Simulation summary

Ir2AgZn3 (space group Cmmm), 193Ir Mössbauer spectrum by DFT-r2SCAN → Ir isomer shift relative to Ir metal -1.35 mm/s
CrNiIr2 (space group Pmmm), 193Ir Mössbauer spectrum by DFT-r2SCAN → Ir isomer shift relative to Ir metal 0.93 mm/s
Ir₃UB₂ (space group P6/mmm), 193Ir Mössbauer resonance by DFT-r2SCAN → Ir isomer shift relative to Ir metal 0.16 mm/s
Ag3IrBr2F6 (space group C2/m), 193Ir Mössbauer spectrum by DFT-r2SCAN → Ir isomer shift relative to Ir metal -1.00 mm/s
IrZrHf₂N (space group Cmcm), 193Ir Mössbauer resonance by DFT-r2SCAN → Ir isomer shift relative to Ir metal 1.97 mm/s
IrTe₂S₆ (space group C2/m), 193Ir Mössbauer resonance by r²SCAN+rVV10 → Ir isomer shift relative to Ir metal -0.54 mm/s
IrRhMg₆Sr₂ (space group Fm3̄m), 193Ir Mössbauer resonance by DFT-r2SCAN → Ir isomer shift relative to Ir metal 1.01 mm/s, quadrupole splitting (QS) at the Ir site 0.00 mm/s
Co2IrPd (space group P4/mmm), 193Ir Mössbauer spectrum by DFT-r2SCAN → Ir isomer shift relative to Ir metal 0.41 mm/s